Compound; Space group; System; Theory; Remark; Result
am-Ga2O3; -; "Ga atom (bonded to 4 O; to 5 O without the defect; 2.30 Å from the defect) at an O vacancy with one H 3.0 Å away (charge -1; as H on metal; the missing O was bonded to 3 Ga; the metals nearest to the vacant site are Ga at 1.5 Å, Ga at 1.8 Å, Ga at 2.3 Å, Ga at 3.2 Å and Ga at 3.5 Å)"; r2SCAN; "not checked against measurements; a learned potential made the glass; metals trap two of the electrons; without the cell's charged background, about 0.2 eV higher per unit of positive charge; with the core hole its sign may differ"; "initial-state Ga 1s binding-energy shift (relative to its element's mean in the defect-free film) 0.71 eV; initial-state Ga 1s binding-energy shift (relative to the same atom without the defect) 0.68 eV"
bare Si0.5Ge0.5(100), with buckled dimers (p(2×2)); -; recoil ejection of Si from the surface, kick along the outward normal to the Si atom, which has 2 Si-Si and 1 Si-Ge bonds to the surface and lies 0.94 Å below the highest atom, 1.22 nm² cell at 0 K; r2SCAN; Bader's method divides the host's own bonds unreliably; "Bader charge of the kicked Si (before the kick) -0.15 e; mean Bader charge of the Ge bonded to it (before the kick) 0.01 e; mean Bader charge of the Si bonded to it (before the kick) 0.18 e"
RhAl (CsCl prototype), Σ5 (310)[001] symmetric tilt GB, Co on Al site; -; on the most open Al site of the GB, 1 solute/0.84 nm²; r2SCAN; not checked against measurements; segregation energy from a substitutional site in bulk RhAl (negative if bound) 0.09 eV
pristine copper (111) substrate; -; C atom (bonded to 3 C) of intact adsorbed (1,3-cyclohexadiene)(methylcyclopentadienyl)iridium, surface coverage 0.67 nm⁻²; r2SCAN ΔSCF on r2SCAN+rVV10 geometries; "not checked against measurements; partly dissociated, with a bond stretched by over 18%"; "core-level C 1s binding-energy shift (relative to C bonded to 3 C and Ir in gaseous Ir(MeCp)(chd), after adding the adsorbate-free surface's work function) -1.47 eV; initial-state part of the C 1s shift (relative to C bonded to 3 C and Ir in gaseous Ir(MeCp)(chd), after adding the adsorbate-free surface's work function) 1.16 eV; final-state (screening) part of the C 1s shift (relative to C bonded to 3 C and Ir in gaseous Ir(MeCp)(chd), after adding the adsorbate-free surface's work function) -2.63 eV"
Ni2Al3; No. 164; Sb solute, rich limits from the elemental reference phases or the onset of spontaneous vacancy formation, neglecting secondary compound phases; r2SCAN; "this method missed its lab check; may not be converged with the cell's size; this route is in doubt"; "equilibrium activation energy of diffusion by Ni vacancies, from its most stable site (Ni-rich) 7.15 eV; equilibrium activation energy of diffusion by Ni vacancies, from its most stable site (Al-rich) 2.90 eV"
HfO2; Pca21; Ti on Hf's site next to interstitial H, charge +2, spin 1/2, about C1 symmetry, nucleus: Ti with 7 O at 1.89 to 2.43 Å and 1 H at 2.33 Å, part of the defect, 2.07 Å from the atom with the most spin; PBEsol on HSE06 geometries; "not checked against measurements; the electron may be partly the host's own"; quadrupole coupling eQVzz/h of ⁴⁷Ti 38.7 MHz
adsorbed atomic H on Al/Sc-terminated, (111)-oriented Al3Sc predosed with I to a coverage of 5.2 × 10¹⁴ atoms/cm²; -; 1.16 nm² surface supercell; rev-vdW-DF2; -; "shortest bond from adsorbate H to surface Al 1.88 Å; shortest bond from adsorbate H to surface Sc 2.02 Å"
monoclinic ZrO2; P21/c; Mg on Zr's site next to Si on Zr's site, charge -1, spin 1/2, about C1 symmetry, nucleus: Mg with 7 O at 2.04 to 2.42 Å, part of the defect, 4.79 Å from the atom with the most spin; HSE06; "this charge is never the stable one; the isotropic part lacks core polarization"; "isotropic ²⁵Mg hyperfine coupling a -0.07 MHz; axial ²⁵Mg hyperfine coupling b (A∥ = a + 2b) -0.08 MHz"
cleavage of AlBrCl2* into AlCl2* + Br* on a D0₂₃ ZrAl3(110) slab terminated by Al; -; -; optB88-vdW//rev-vdW-DF2; this method puts whole depositions too far uphill; reaction energy (each species adsorbed separately) -0.05 eV
InAl3P4; No. 215; point defect Rh_Al, alloy with ordered site occupancies; r2SCAN with HSE06 band edges; -; lowest stable charge -2 e
RuSi; No. 221; relaxed (110)[001] shear, constant hydrostatic P = 4 GPa, stress and strain measured from the pressurized state; r2SCAN; past the first instability in r2SCAN; "stiffness of the softest long-wavelength acoustic wave (at 14% shear strain) 68.3 GPa; stiffness of the softest long-wavelength acoustic wave (at 24.5% shear strain) 23.7 GPa"
elementary step SiH4(ads) + Cl(ads) → SiH3(ads) + HCl(ads) on Si-terminated CoSi2(111) at a precoverage of 9.9 Cl nm⁻²; -; 1.12 nm² surface supercell; harmonic transition-state theory on RPBE//rev-vdW-DF2; "the surface itself rearranges; the layer rearranges into a lower form than its reference; the layer has a lower arrangement that the search missed; the barrier may be too high, as the path starts above the reactants' lowest state; the layer rearranges into a higher form than its reference, and a lower one may exist; may include a further rebuilding of the surface"; "log10 of the forward rate constant in s⁻¹ (200 °C, per site at unit coverages) -24.7; log10 of the forward rate constant in s⁻¹ (300 °C, per site at unit coverages) -18.6; log10 of the forward rate constant in s⁻¹ (400 °C, per site at unit coverages) -14.3"
acetic acid adsorbed on GaAs(110), with one OH on each top Ga and one H on each top As; -; coverage 0.74 per nm², intact; r2SCAN+rVV10; the surface is metastable, as it has a lower form; "deformation energy of the surface 0.17 eV; deformation energy of the adsorbate 0.11 eV; interaction energy of the deformed adsorbate and surface -1.24 eV; nonlocal dispersion term of the adsorption energy -0.23 eV"
perovskite SrZrO3 with 2 Gd for Sr and 1 Sr vacancy in 8 formula units; -; lowest arrangement found, stress-free, space group Pm, pseudocubic axes a ≤ b ≤ c, single domain at 0 K and fixed strain; LDA; the same calculation in r2SCAN+rVV10 missed its lab check; "mean static permittivity 26.9; static permittivity along a 29.2; static permittivity along b 26.7; static permittivity along c 24.8"
reactant complex of the gas-phase protolysis NbH3Cp2 + HI → NbH3CpI + CpH; -; spin singlet; ωB97X-D3(BJ); -; "Nb-C distance (bond that the reaction breaks) 2.37 Å; Nb-C Mayer bond order (bond that the reaction breaks) 2.08; H-I distance (bond that the reaction breaks) 1.66 Å; H-I Mayer bond order (bond that the reaction breaks) 0.82; Nb-I distance (bond that the reaction forms) 4.32 Å; Nb-I Mayer bond order (bond that the reaction forms) 0.07"
F-modified Mo(110) (1.2 F nm⁻² added to the bare surface); -; recoil ejection of Mo from the surface, out-of-plane outward kick to Mo, surface bonds 10 Mo-Mo and 1 Mo-F, 1.48 Å below the highest atom, 0.84 nm² cell, T 0 K; r2SCAN; -; "mean length of its Mo-Mo bonds to the surface (before the kick) 2.87 Å; length of its Mo-F bond to the surface (before the kick) 2.32 Å; Bader charge of the kicked Mo (before the kick) 0.12 e; mean Bader charge of the F bonded to it (before the kick) -0.72 e; mean Bader charge of the Mo bonded to it (before the kick) 0.03 e"
reaction Ir(EtCp)(chd)* → Ir(EtCp)* + chd* on Ir(211) precovered with 7.7 NH per nm²; -; 1.82 nm² cell, chd: 1,3-cyclohexadiene; rev-vdW-DF2; the barrier may be too high, as the path starts above the reactants' lowest state; "Ir-C distance in the transition state (breaking bond) 3.10 Å; magnitude of the transition state's imaginary frequency (rigid slab) 34 cm-1; net Bader charge on the adsorbate in the transition state -0.46 e; zero-point correction to the forward barrier -0.07 eV"
beta-Si3N4; P63/m; C on Si's site next to a vacancy of N, on the N site with 3 Si neighbours at a mean 1.74 Å, net spin 1 μB at charge -2 and 0 μB at charge -3, in a metastable form at charge -2; HSE06 + one-dimensional multiphonon theory; "it has rearranged away from the named sites; the same atoms are lower as another defect; the repulsion is overstated; depends on where the coupling is taken; such values missed their lab check badly, and real capture can be far faster"; "direct multiphonon capture cross-section at 300 K (electron capture at charge -2) 6.1e-23 cm²; direct multiphonon capture cross-section at 150 K (electron capture at charge -2) 1.4e-24 cm²; direct multiphonon capture cross-section at 450 K (electron capture at charge -2) 4.9e-22 cm²; direct multiphonon capture coefficient at 300 K (electron capture at charge -2) 8.5e-16 cm³/s; activation energy of the capture cross-section near 300 K (electron capture at charge -2) 0.13 eV"
La2Si2O7 in non-crystalline form; -; one triplet O2 molecule, at one cell's bottleneck, in a ring of 3 La, 2 Si and 5 O atoms, centred 1.63 Å from the nearest atom of the undisturbed glass, closest contact O to O 2.34 Å; r2SCAN+rVV10; "not checked against measurements; a learned potential made the glass; bonds of the glass change; the search can miss sites where the gas takes an electron or reacts; one of the path's saddles is unconfirmed, so the barrier may be too low; a lower path may be missing"; "barrier to permeation (highest point of the easiest path through the glass, relative to the free gas) 2.01 eV; barrier to diffusion (highest point of the easiest path through the glass, relative to the lowest site) 1.73 eV; zero-point correction to the barrier to permeation 0.05 eV"
free-standing (010) slab of polar orthorhombic (Pca21) Hf0.5Zr0.5O2 with 6 cation layers; -; polar axis c, Hf and Zr in alternate planes, 2×1 cell, bare, doped with 2 Gd for Hf and 1 O vacancy per 53 Å² cell, dopants in the second cation layer; LDA on r2SCAN+rVV10 geometries; "not checked against measurements; includes a move of the O vacancy to the surface"; "solution energy (taking up bixbyite Gd2O3 and giving off monoclinic HfO2) -0.214 eV per Gd; change on doping in the vacuum-level step (face near the dopants minus far face) -0.75 eV"
pristine aluminum (111) substrate; -; "C atom (bonded to H, 2 C and Hf; one of 5 alike) of intact adsorbed HfCp(NMe2)3, surface coverage 0.91 nm⁻²"; r2SCAN ΔSCF on r2SCAN+rVV10 geometries; "not checked against measurements; the hole is probably overscreened in this small cell; a charge-transfer final state, so the main line may lie higher"; "core-level C 1s binding-energy shift (relative to C bonded to H, 2 C and Hf in gaseous HfCp(NMe2)3, after adding the adsorbate-free surface's work function) -0.13 eV; final-state (screening) part of the C 1s shift (relative to C bonded to H, 2 C and Hf in gaseous HfCp(NMe2)3, after adding the adsorbate-free surface's work function) -1.61 eV"
gaseous LaCl2Br; -; name: bromodichlorolanthanum; binary-encounter-Bethe (BEB) theory on G0W0 levels//ωB97X-D3(BJ); not checked against measurements; "electron-impact ionization rate coefficient (Maxwellian electrons, kT = 2 eV) 5e-16 m³/s; electron-impact ionization rate coefficient (Maxwellian electrons, kT = 3 eV) 4.3e-15 m³/s; electron-impact ionization rate coefficient (Maxwellian electrons, kT = 5 eV) 2.8e-14 m³/s; electron-impact ionization rate coefficient (Maxwellian electrons, kT = 10 eV) 1.3e-13 m³/s"
Ge(001)-(2×1), bare except at the reaction site; -; "reaction Ga(C2H5)2* → GaC2H5* + H* + C2H4(g) (β-hydride elimination; the group's β H atom goes to a surface Ge atom that is three or more bonds from its site) at the two atoms of one dimer (Ge-Ga(C2H5)2 and Ge-H), surface cell area 2.56 nm²"; transition-state theory on rev-vdW-DF2//r2SCAN+rVV10; "not checked against measurements; the surface rearranged as it relaxed"; "log10 of the rate constant of crossing the barrier in s⁻¹ (300 °C) 5.5; log10 of the rate constant of crossing the barrier in s⁻¹ (400 °C) 6.6; log10 of the rate constant of crossing the barrier in s⁻¹ (500 °C) 7.3"
RhSi; No. 62; point defect Cu_Si, rich limits from the elemental reference phases or the onset of spontaneous vacancy formation, neglecting secondary compound phases; PBEsol on r2SCAN geometries; not checked against measurements; "solution energy (Rh-rich, Cu from bulk Cu) 0.79 eV; solution energy (Si-rich, Cu from bulk Cu) 2.56 eV"
α-BeO; -; point defect As_O, uncharged, spin magnetic moment 1 μB; HSE06 (partly with r2SCAN force constants) + T-matrix; "not checked against measurements; leaves out scattering by the defect's spin or reorientation; from a small supercell, whose images affect the defect strongly"; lowest resonant phonon-scattering frequency (sharp or broad, from the scattering phase shifts) 4.3 THz
hydroxylated anatase TiO2(001) with 4.7 terminal OH/nm²; -; reaction OH* + NH3 → NH2* + H2O (surface group's replacement), surface cell area 1.28 nm²; transition-state theory on rev-vdW-DF2//r2SCAN+rVV10; "not checked against measurements; a barrierless path may exist; the barrier may be largely the molecule's release from another site; the products lie above the transition state"; "log10 of the rate of crossing the barrier in s⁻¹ (from the gas at 1 Torr, per free site, 100 °C) -4.9; log10 of the rate of crossing the barrier in s⁻¹ (from the gas at 1 Torr, per free site, 200 °C) -3.4; log10 of the rate of crossing the barrier in s⁻¹ (from the gas at 1 Torr, per free site, 300 °C) -2.4; log10 of the rate of crossing the barrier in s⁻¹ (from the gas at 1 Torr, per free site, 400 °C) -1.6; log10 of the rate constant of crossing the barrier in s⁻¹ (from the adsorbed state, 100 °C) -2.6; log10 of the rate constant of crossing the barrier in s⁻¹ (from the adsorbed state, 200 °C) 0.6"
W; No. 229; vacancy-assisted Be migration, substitutional on the W site, paired with V_W; r2SCAN; -; "Bader charge of Be (at the transition state) 1.12 e; magnetic moment of Be (at the transition state) 0 μB; relaxation volume (at the transition state) -9.5 Å³; shortest Be-W distance (at the transition state) 2.67 Å"
MFM capacitor at 0 V (ferroelectric: tetragonal P4mm PbTiO3 (001), both electrodes: Ir (001)); -; TiO2-terminated bottom, PbO-terminated top, 16 cation monolayers, fcc Ir electrodes strained to match the film, abrupt single-domain supercell, polarization pointing toward the top electrode; TASK on r2SCAN+rVV10 geometries; the same calculation in HSE06 missed its lab check; "electron barrier (interface that the polarization points away from) 0.93 eV; electron barrier (interface that the polarization points toward) 1.16 eV; hole barrier (interface that the polarization points away from) 1.64 eV; hole barrier (interface that the polarization points toward) 1.41 eV"
Al-terminated RuAl(100) with 13.0 O per nm² preadsorbed plus a further adsorbed O atom; -; 1.07 nm² surface supercell; optB88-vdW//rev-vdW-DF2; "the same calculation in rev-vdW-DF2 missed its lab check on clean surfaces; the surface itself rearranges; the layer rearranges into a lower form than its reference; may include a further rebuilding of the surface"; "formation energy (against H2O(g) and H2(g)) -1.10 eV; change in adsorption energy from the clean surface (positive if weaker) 0.20 eV"
amorphous InGaZnO4 (cooled at 270 K/ps); -; "O atom (neighbours Ga at 1.92 Å (which has 4 O), Zn at 1.96 Å (4 O), Zn at 2.07 Å (4 O), Zn at 2.08 Å (4 O); 2.9 Å from the defect) at an O vacancy (charge +2; the missing O was bonded to 2 In and 2 Zn; nearest metals In at 2.4 Å, Zn at 2.4 Å, In at 2.4 Å, Zn at 2.5 Å and Zn at 3.2 Å), 1 eV broadening, energy scale calibrated to ZnO's measured peak"; r2SCAN with a full core hole; "such values missed their lab check; a learned potential made the glass"; "onset of the O K-edge absorption (where the cross-section reaches 0.25 Mb) 532.57 eV; centroid of the O K-edge absorption (over 528 to 548 eV) 538.22 eV; peak energy of the O K-edge absorption (the only peak) 534.9 eV"
low-cristobalite SiO2 (101) facet terminated by single silanols at 4.9/nm²; -; "N atom (in ClH2NOV; bonded to 2 H and V; donating an H bond to O) of the adsorbed product of the step O-VOCl2* + NH3 → O-VOCl(NH2)* + HCl (earlier: VOCl3 binds at O-H and loses Cl as HCl), surface coverage 0.61 nm⁻²"; r2SCAN on r2SCAN+rVV10 geometries; the product may have lower forms; "Bader charge of N (ground state) -1.27 e; Bader charge of N (with the core hole, counting its charge) -1.25 e; adsorbate's gain of Bader electrons with the core hole (which overstates the charge transfer) 0.21"
amorphous 2:1:3 indium-gallium-zinc oxide; -; "O atom (bonded to 1 In and 2 Ga; 2.95 Å from the defect) at an O vacancy (charge 0; the missing O was bonded to 1 In and 3 Zn; nearest metals In at 1.4 Å, Zn at 1.9 Å, Zn at 2.0 Å, Zn at 2.2 Å and Zn at 3.2 Å)"; LAK on r2SCAN geometries; "such values missed their lab check; a learned potential made the glass"; quadrupole coupling C_Q of ¹⁷O 4.12 MHz